| crystal | case | functional | remark | result |
|---|---|---|---|---|
| β-Si3N4(0001) functionalized with NH2 at 6.0/nm² and NH at 6.0/nm² | band of the symmetric Mo-Cl stretch of Cl bonded to Mo (one mode per cell) at the reacting site after the step N-H* + MoCl5 → N-MoCl4* + HCl, A_cell = 1.5 nm² | GGA-PBEsol | not checked against measurements; the product may have lower forms; less sure, as it couples to atoms that were held | absolute IR intensity A per cell (E-field perpendicular to the surface) 2.1 km/mol |
| clean Si(111)-2×2 with adatoms | band of the rock of SiH3 bonded to Si (2 modes per cell) at the reacting site after the step SiH4(g) → SiH3* + H* (at an adatom and the nearest rest atom (bare Si and bare Si)), 1.5 nm² cell | rev-vdW-DF2 | not checked against measurements; the product may have lower forms | absolute IR intensity A per cell (E-field perpendicular to the surface) 0.0 km/mol |
| low-cristobalite SiO2(101) (OCH3 coverage: 4.9 nm⁻²) | band of the antisymmetric C-H stretch of CH3 bonded to O (16 modes per cell), A_cell = 1.6 nm² | GGA-PBEsol | not checked against measurements | absolute IR intensity A per cell (E-field perpendicular to the surface) 60 km/mol |
| hydroxyl-covered monoclinic HfO2(001) with 7.6 bridged OH groups per nm² | band of the O-H stretch of hydrogen-bonded OH bonded to two Hf (3 modes per cell) at the reacting site before the step O-H* + HfCl4 → O-HfCl3* + HCl, A_cell = 1.1 nm² | rev-vdW-DF2 | not checked against measurements | absolute IR intensity A per cell (E-field perpendicular to the surface) 9.3 km/mol |
| OH/H-terminated Ge(100)-(2×1) (one of each per dimer, all OH on the same side of the dimer row) | band of the bend of GeH bonded to three Ge (6 modes per cell) at the reacting site after the step O-H* + HfCl4 → O-HfCl3* + HCl, A_cell = 1.3 nm² | rev-vdW-DF2 | not checked against measurements; the product may have lower forms | absolute IR intensity A per cell (E-field perpendicular to the surface) 2.0 km/mol |
| hydroxyl-covered monoclinic ZrO2(-111) with 4.5 bridged OH groups per nm² | band of the skeletal bend at Zr bonded to seven O (mixed with the skeletal bend at Mo bonded to Cl and four O; 3 modes per cell) at the reacting site after the step O-H* + MoO2Cl2 → O-MoO2Cl* + HCl, A_cell = 1.3 nm² | GGA-PBEsol | not checked against measurements; the product may have lower forms; less sure, as it couples to atoms that were held; rough, from few k-points | infrared intensity per cell, sum of the two in-plane polarizations 310 km/mol |